Calculated properties

At the PBE0-D3(BJ)//ωB97X-D3(BJ) level, the gas-phase dissociative electron attachment e⁻ + Mo(EtCp)(CO)(NO) → Mo(EtCp)(NO)⁻ + CO (remark: not checked against measurements; the double hybrid and the other functionals disagree) shows a thermodynamic energy threshold E_thr at 0 K of 0.94 eV.
According to B2GP-PLYP-D3(BJ)//ωB97X-D3(BJ), the gas-phase ion-pair formation e⁻ + Si(OH)(OEt)3 → Si(OH)(OEt)2⁺ + OEt⁻ + e⁻ (remark: not checked against measurements) has a thermodynamic energy threshold E_thr at 0 K of 9.68 eV.
At the B2GP-PLYP-D3(BJ)//ωB97X-D3(BJ) level, the gas-phase dissociative ionization e⁻ + TeHEt → TeEt + H⁺ + 2 e⁻ (remark: not checked against measurements) shows a thermodynamic energy threshold E_thr at 0 K of 16.19 eV.
At the B2GP-PLYP-D3(BJ)//ωB97X-D3(BJ) level, the gas-phase ion-pair formation e⁻ + HtBu-amd → (CH3)3CNHC(CH2)NC(CH3)3⁺ (rearranged) + H⁻ + e⁻ (parent molecule: N,N'-di-tert-butylacetamidine) (remark: not checked against measurements) shows a thermodynamic energy threshold E_thr at 0 K of 9.28 eV.